At the ωB97M-V//ωB97X-D3(BJ) level, gaseous MoCl4(SH) (name: tetrachloro(sulfanyl)molybdenum) (remark: not checked against measurements) shows an adiabatic electron affinity of 4.14 eV.
At the scalar-relativistic ωB97M-V level, an isolated neutral Ru–Pb atom pair (lowest state found, referenced to the free atoms) (remark: not checked against measurements) shows an interaction energy (0.9 Å apart) of 473.0 eV and an interaction energy (1 Å apart) of 300.4 eV.
According to DFT (LDA), HfO₂ (polar orthorhombic Pca2₁) doped with Gd on 12.5% of the cation sublattice and charge-balanced by vacancies on 3.12% of O sites ((001) film, 0% biaxial strain, one Hf₂₈Gd₄O₆₂ SQS) (remark: not checked against measurements) has a lattice constant a of 5.198 Å, a lattice constant b of 5.024 Å and a lattice constant c of 5.071 Å.
According to scalar-relativistic r2SCAN, an isolated pair of neutral Nb and Tl atoms (lowest electronic state found, relative to the separate atoms) (remark: not checked against measurements; lacks spin-orbit coupling, which matters here) has an interaction energy (1.8 Å apart) of 10.85 eV, an interaction energy (2 Å apart) of 3.963 eV, an interaction energy (2.2 Å apart) of 0.512 eV, an interaction energy (2.4 Å apart) of -1.048 eV and an interaction energy (2.6 Å apart) of -1.651 eV.
According to r2SCAN+rVV10, ZrO₂ (polar orthorhombic Pca2₁) doped with Ba on 6.25% of the cation sublattice and charge-balanced by vacancies on 3.12% of O sites ((111) film, -2% biaxial strain, one Zr₃₀Ba₂O₆₂ SQS) has a volume per cation site of 33.76 Å³, a mean polar displacement of the anions from their fluorite sites of 0.313 Å and a mean in-plane stress (positive if tensile) of -7.5 GPa.
At the DFT-HSE06 level, a regular As-As bond with added 2 H near the interface of Al2O3 on As-terminated In0.5Ga0.5As(001) (1.2 Å deep in In₀.₅Ga₀.₅As, interface 1, top As-terminated In₀.₅Ga₀.₅As(001)/Al₂O₃ interface) (remark: one site in one model) shows a net spin moment (charge state 0) of 0.00 μB.
According to transition-state theory on r2SCAN+rVV10, HfI4 adsorbed on a full inhibitor layer of trimethoxy(propyl)silane (bound by Si(nPr)(OMe)3 + H* → SiC5H13O2* + CH4O; 2.8 per nm²), less one molecule per cell, on a-SiO₂ with a surface OH coverage of 4.1 per nm² (A = 1.45 nm² per cell) (remark: not checked against measurements; one patch of a glass that a learned potential made; the slab has a lower form; with estimated vibrations) has a Arrhenius activation energy of molecular desorption (250 °C) of 1.44 eV, a log10 of the prefactor of molecular desorption in s⁻¹ (250 °C) of 18.1, a log10 of the rate constant of molecular desorption in s⁻¹ (150 °C) of 1.0, a log10 of the rate constant of molecular desorption in s⁻¹ (250 °C) of 4.3 and a log10 of the rate constant of molecular desorption in s⁻¹ (350 °C) of 6.5.
According to rev-vdW-DF2 on r2SCAN+rVV10 geometries, one aluminum atom on an unsupported 1H-WS₂ monolayer with a pair of sulfur vacancies stacked directly above one another in the two faces (remark: not checked against measurements; assumes that the spin changes freely) has a barrier to pass through the sheet from where it lands of 3.13 eV.
At the ωB97M-V//ωB97X-D3(BJ) level, the dissociation of an isolated AcOH molecule into CH₂C(O)OH and H⁻ upon capture of a free electron (parent molecule: acetic acid) (remark: not checked against measurements) shows a thermochemical threshold energy at 0 K of 3.42 eV.
At the DFT-r2SCAN level, an O atom (bonded to 2 In and 2 Zn; 3.23 Å from the defect) at interstitial H (charge -1; as a hydroxyl; nearest metals Zn at 2.4 Å, Zn at 2.5 Å, In at 2.5 Å, In at 2.9 Å and In at 3.3 Å) in amorphous In-Ga-Zn oxide (In:Ga:Zn = 5:1:3) (remark: not checked against measurements; a learned potential made the glass; it may ionize in a larger cell; metals trap two of the electrons, and in HSE06 such forms are almost never as stable as charge +1; includes a lasting rearrangement of the glass; without the cell's charged background, about 0.2 eV higher per unit of positive charge; with the core hole its sign may differ) shows an initial-state O 1s binding-energy shift (relative to its element's mean in the defect-free film) of -0.25 eV and an initial-state O 1s binding-energy shift (relative to the same atom without the defect) of -0.36 eV.
At the transition-state theory with Eckart tunneling on PW6B95-D3(BJ)//ωB97X-D3(BJ) level, the gas-phase conversion of ZrF₄ to Zr(CH₃O)F₃ via protonolysis by CH₃OH with release of HF (remark: the same calculation in ωB97M-V missed its lab check on rates; overstated, as the saddle lies below the reactants) shows a log10 of the rate constant in cm³ molecule⁻¹ s⁻¹ (100 °C, high-pressure limit) of -14.0, a log10 of the rate constant in cm³ molecule⁻¹ s⁻¹ (200 °C, high-pressure limit) of -14.0, a log10 of the rate constant in cm³ molecule⁻¹ s⁻¹ (300 °C, high-pressure limit) of -13.9 and a log10 of the rate constant in cm³ molecule⁻¹ s⁻¹ (400 °C, high-pressure limit) of -13.9.
According to r2SCAN+rVV10, the reaction MoO2Cl2 → MoOCl2* + O* at a full inhibitor layer of butylphosphonic acid (bound by BuPO3H2 → PC4H10O3* + ½ H2; 5.7 per nm²) on clean Ru(0001) surface (A = 1.57 nm² per cell) (remark: an inhibitor lifts off the surface, over an unknown barrier; includes a rearrangement of the surface; other bonds change too; the inhibitors move aside, over an unknown barrier; the reference layer relaxed to a lower form) has a Bader charge of the reacting Mo atom at the transition state of 2.08 e and a Bader charge of the reacting O atom at the transition state of -0.96 e.
According to DFT (LDA), Hf₀.₅Zr₀.₅O₂ (polar orthorhombic Pca2₁) doped with Pb on 6.25% of the cation sublattice and charge-balanced by vacancies on 3.12% of O sites (stress-free, one Hf₁₅Zr₁₅Pb₂O₆₂ SQS, homogeneous ferroelectric reversal, oxygen shifting across the cation planes via the Pbcm phase) (remark: not checked against measurements) has a switching barrier of 127.1 meV per formula unit, an energy of the reversed state relative to the start, with the dopants left in place of 1.0 meV per formula unit and a spontaneous polarization (half the charge switched along c) of 63.1 μC/cm².
According to ωB97X-D3(BJ), gaseous SiBr2⁻ (doublet, anion of: dibromosilylene) has a Hirshfeld charge on the Si atom of -0.27 e, a Hirshfeld charge on each Br atom of -0.36 e, a Hirshfeld spin population on the Si atom of 0.83 and a Hirshfeld spin population on each Br atom of 0.09.
According to r2SCAN+rVV10, a surface O atom (bonded to 2 Al, and to Si of the adsorbate; 2.1 Å below the adsorbate-free surface's top heavy atom) beside reacted SiF4 (split into F3Si (on Al, F and O) and F (on Al)) on amorphous Al2O3 with 7.2 F per nm² (coverage 0.90 per nm²) (remark: one small patch, and a learned potential made the glass; the surface is metastable, as it has a lower form; other products may be lower) has a shortest bond length O-Al of 1.82 Å, a longest bond length O-Al of 1.99 Å and a bond length O-Si (to the adsorbate) of 1.66 Å.
According to DFT-HSE06, the complex formed by a substitutional N dopant and a monovacancy in diamond cubic elemental silicon [Fd3̄m, cubic] (charge 0, spin 1/2, about Cs symmetry, nucleus: Si with 4 Si at 2.35 to 2.36 Å, 5.88 Å from the atom with the most spin) (remark: the isotropic part lacks core polarization) has a principal ²⁹Si hyperfine value (smallest in size) of -10.1 MHz, a principal ²⁹Si hyperfine value (middle in size) of -10.5 MHz and a principal ²⁹Si hyperfine value (largest in size) of -15.5 MHz.
According to scalar-relativistic r2SCAN, an isolated neutral Li–Ba atom pair (lowest state found, referenced to the free atoms) (remark: not checked against measurements) has an interaction energy (0.35 Å apart) of 967.9 eV, an interaction energy (0.4 Å apart) of 704.4 eV, an interaction energy (0.45 Å apart) of 528.5 eV, an interaction energy (0.5 Å apart) of 404.1 eV, an interaction energy (0.6 Å apart) of 243.1 eV and an interaction energy (0.7 Å apart) of 151.2 eV.
According to LDA on r2SCAN+rVV10 geometries, a wurtzite Al₀.₆₇Sc₀.₃₃N(0001) film sandwiched between two Mo(110) electrodes under short-circuit boundary conditions (bcc molybdenum constrained to the film's in-plane cell, ordered alloy 10 cationic layers thick with minority cations along zigzag chains, one domain, sharp interfaces) (remark: the same calculation in r2SCAN+rVV10 missed its lab check; includes any change in the interface's bonding) has a change in the electron barrier on polarization switching (pointing away from the electrode minus toward it) of -0.35 eV.
At the r2SCAN-D4//ωB97X-D3(BJ) level, gaseous Cu(acac) (name: (acetylacetonato)copper) (remark: not checked against measurements; the double hybrid and the other functionals disagree) shows a vertical ionization energy of 7.57 eV and an adiabatic ionization energy of 7.26 eV.
At the ωB97M(2)//PBE0-D3(BJ) level, the gas-phase reaction SnH3(NHtBu) → SnH3 + NHtBu (remark: not checked against measurements) shows a bond dissociation enthalpy at 298 K of 290.4 kJ/mol.
At the LAK on r2SCAN geometries level, zinc-blende SiC (3C, F-43m) with 3.7% Sb substitution on the Si sublattice (1.8×10²¹ dopants/cm³) (periodic dopants in charge state q = 0, undoped lattice parameters from r2SCAN, w/o SOC) (remark: not checked against measurements) shows a number of free electrons per dopant of 1.
According to CCSD(T)//ωB97X-D3(BJ), the EI fragmentation CrF + e⁻ → F⁺ + Cr + 2e⁻ in the gas phase (remark: not checked against measurements) has a thermochemical threshold energy at 0 K of 22.36 eV.
At the ωB97M-V/SMD//B3LYP-D4 level, the intermediate formed during Si–N scission of Si(CH₃)₃-NHSiH₃ (SiCN model cluster) by OH⁻ in water (3 further explicit waters, etchant at 1 mol/L, associative path; at this point: adduct) shows a Si-N Wiberg bond order (bond to the leaving group) of 0.54, an intrinsic atomic orbital charge on the central Si of 1.46 e, an intrinsic atomic orbital charge on the leaving N of -1.15 e and a Si-O Wiberg bond order (new bond) of 0.35.
According to r2SCAN with HSE06 band edges, Si in an interstitial position in ferroelectric lithium metaniobate [R3c, rhombohedral] (dopant-favourable growth limit, μ_Si − μ_Si(elemental) = -1.95 eV) (remark: a lower state may be missing; the guest may have taken a host atom's site; not checked against measurements) has a formation energy with Fermi level at valence band top (charge +4) of -13.15 eV and a formation energy with Fermi level in mid gap of -3.09 eV.
According to harmonic transition-state theory on r2SCAN+rVV10//rev-vdW-DF2, the reaction CCHN* → CHC* + N* on Al/Ni-terminated NiAl(110) (remark: the same calculation in rev-vdW-DF2 missed its lab check on barriers) has a log10 of the forward rate constant in s⁻¹ (200 °C) of 0.2, a log10 of the forward rate constant in s⁻¹ (300 °C) of 2.6, a log10 of the forward rate constant in s⁻¹ (400 °C) of 4.2 and a log10 of the backward rate constant in s⁻¹ (300 °C, per site at unit coverages) of -0.6.
At the DFT-r2SCAN level, the 12 Ga atoms in non-crystalline In–Ga–Zn oxide with [In]:[Ga]:[Zn] = 4:1:1 (non-defective cell, melt-quench realization 1) (remark: not checked against measurements; a learned potential made the glass) shows a mean initial-state Ga 1s binding-energy shift (of the 6 bonded to 4 O, relative to the mean of all) of -0.01 eV and a mean initial-state Ga 1s binding-energy shift (of the 6 bonded to 5 O, relative to the mean of all) of 0.01 eV.
At the rev-vdW-DF2 level, Cl adsorbed on the Al-terminated γ-TiAl(110) surface shows a zero-point energy change on adsorption of 0.02 eV, a net Bader charge on the adsorbate of -0.88 e, a work function change on adsorption (one adsorbate per 1.37 nm²) of 0.15 eV and a highest harmonic wavenumber of the adsorbate of 215 cm-1.
At the PBE0-D3(BJ) level, the gas-phase reaction AsH2(NHMe) → AsH2 + NHMe shows a As-N distance to the leaving ligand in the reactant of 1.844 Å, a total Wiberg-Mayer bond order to the leaving ligand of 0.95, a relaxed force constant of the bond that breaks of 294 N/m, a Bader charge on the leaving ligand in the reactant of -0.46 e and an electronic dissociation energy to unrelaxed fragments of 262 kJ/mol.
According to r2SCAN+rVV10, the reaction SiMe(NMe2)3 → SiMe(NMe2)2* + NMe2* (SiMe(NMe2)3 = tris(dimethylamino)(methyl)silane) on clean Cu(111) surface (A = 0.88 nm² per cell) (remark: this method missed its lab check on barriers; crowded by its periodic images) has an activation barrier (from the adsorbed state) of 1.49 eV and a transition-state energy (relative to the separated reactants) of 0.48 eV.
According to r2SCAN+rVV10, rutile-structured TiO₂ with Ti-site co-substitution of 1 Al and 1 Ta per 8-f.u. supercell (film orientation: (001), biaxial strain: -2%, space group: Cm, configuration: lowest in energy found, axes: ideal rutile cell with a ≤ b) (remark: not checked against measurements) has a lattice constant a of 4.489 Å, a lattice constant b of 4.489 Å, a lattice constant c of 2.997 Å, a volume per formula unit of 30.19 Å³ and a largest deviation of a cell angle from 90° of 0.3 degrees.
At the DFT-r2SCAN level, a Ga atom (bonded to 4 O; 3.83 Å from the defect) at an O vacancy (charge 0; the missing O was bonded to 1 Ga and 2 Zn; nearest metals Ga at 1.4 Å, Zn at 1.6 Å, Zn at 2.2 Å, Ga at 3.1 Å and Ga at 3.5 Å) in gallium zinc oxide (amorphous, 1 Ga per 1 Zn) (remark: not checked against measurements; a learned potential made the glass; with the core hole its sign may differ) shows an initial-state Ga 1s binding-energy shift (relative to its element's mean in the defect-free film) of 0.00 eV and an initial-state Ga 1s binding-energy shift (relative to the same atom without the defect) of -0.12 eV.
According to DFT (LDA), Ca-Hf co-doped wurtzite GaN with 16.7% Ca and 16.7% Hf on the cation sites ((0001) film, 0% biaxial strain, one Ga₃₂Ca₈Hf₈N₄₈ SQS) (remark: the same calculation in r2SCAN+rVV10 missed its lab check) has an optical permittivity perpendicular to c of 6.24 and an optical permittivity along c of 6.38.